Computed values

formula & symmetry & system & theory & result \\
\hline
O3-NaTiO$_{2}$ & R$\bar{3}$m & - & DFT-PBEsol & ρλ perpendicular to the c-axis 8.271 10⁻¹⁶ Ω m²; c-axis resistivity–mean free path product 203.0 10⁻¹⁶ Ω m² \\
rock-salt yttrium monoselenide & Fm$\bar{3}$m & +2% (001) biaxial strain, out-of-plane dimension fixed & DFT-PBEsol & ρλ perpendicular to the c-axis 10.89 10⁻¹⁶ Ω m²; c-axis resistivity–mean free path product 10.50 10⁻¹⁶ Ω m²; ΔE vs. the undeformed cell 13.14 meV per atom; avg. in-plane stress (+ = tension) 4.251 GPa \\
TaRe2 & P-3m1 & - & AM05 & ρλ perpendicular to the c-axis 5.346 10⁻¹⁶ Ω m²; c-axis resistivity–mean free path product 6.789 10⁻¹⁶ Ω m² \\
hexagonal disilver oxide & - & - & DFT-r2SCAN & ρλ perpendicular to the c-axis 11.27 10⁻¹⁶ Ω m²; c-axis resistivity–mean free path product 11.38 10⁻¹⁶ Ω m² \\
Ta$_{3}$MoC$_{2}$ & P3m1 & - & DFT-PBEsol & ρλ perpendicular to the c-axis 17.56 10⁻¹⁶ Ω m²; c-axis resistivity–mean free path product 15.73 10⁻¹⁶ Ω m²; Poisson's ratio (Hill) 0.273; polycrystalline longitudinal sound velocity 5.829 km s⁻¹; speed of sound (shear waves, polycrystal) 3.259 km s⁻¹; Debye temperature from elastic wave velocities 456.3 K \\
TiTa$_{2}$Ru$_{3}$ & P4/mmm & - & DFT-PBEsol & ρλ perpendicular to the c-axis 8.568 10⁻¹⁶ Ω m²; c-axis resistivity–mean free path product 6.103 10⁻¹⁶ Ω m²; Poisson's ratio (Hill) 0.344; polycrystalline longitudinal sound velocity 5.377 km s⁻¹; speed of sound (shear waves, polycrystal) 2.623 km s⁻¹; Debye temperature from elastic wave velocities 355.7 K \\
B2 MgLa & - & uniaxial ε_[001] = +2%, ε$_{⊥}$ = 0 & DFT-PBEsol & ρλ perpendicular to the c-axis 14.73 10⁻¹⁶ Ω m²; c-axis resistivity–mean free path product 14.64 10⁻¹⁶ Ω m²; ΔE vs. the undeformed cell 1.834 meV per atom; uniaxial stress (tension positive) 0.908 GPa \\
In (indium metal) & I4/mmm & biaxially strained by +1% in the (001) plane & DFT (LDA) & ρλ perpendicular to the c-axis 7.015 10⁻¹⁶ Ω m²; c-axis resistivity–mean free path product 7.560 10⁻¹⁶ Ω m² \\
hcp elemental magnesium & - & biaxially strained by +1.5% in the (0001) plane & DFT (LDA) & ρλ perpendicular to the c-axis 9.522 10⁻¹⁶ Ω m²; c-axis resistivity–mean free path product 8.904 10⁻¹⁶ Ω m² \\
Ti$_{2}$NbRu$_{3}$ & P4/mmm & - & DFT-PBEsol & ρλ perpendicular to the c-axis 11.30 10⁻¹⁶ Ω m²; c-axis resistivity–mean free path product 25.21 10⁻¹⁶ Ω m²; Poisson's ratio (Hill) 0.318; polycrystalline longitudinal sound velocity 6.338 km s⁻¹; speed of sound (shear waves, polycrystal) 3.274 km s⁻¹; Debye temperature from elastic wave velocities 447.0 K \\
osbornite (titanium(III) nitride) & - & uniaxial ε_[111] = +2.4%, ε$_{⊥}$ = 0 & DFT-r2SCAN & ρλ perpendicular to the c-axis 5.970 10⁻¹⁶ Ω m²; c-axis resistivity–mean free path product 6.380 10⁻¹⁶ Ω m²; ΔE vs. the undeformed cell 8.733 meV per atom; uniaxial stress (tension positive) 12.14 GPa \\
fcc calcium metal & - & biaxially strained by -3% in the (001) plane & DFT (LDA) & ρλ perpendicular to the c-axis 13.11 10⁻¹⁶ Ω m²; c-axis resistivity–mean free path product 13.54 10⁻¹⁶ Ω m² \\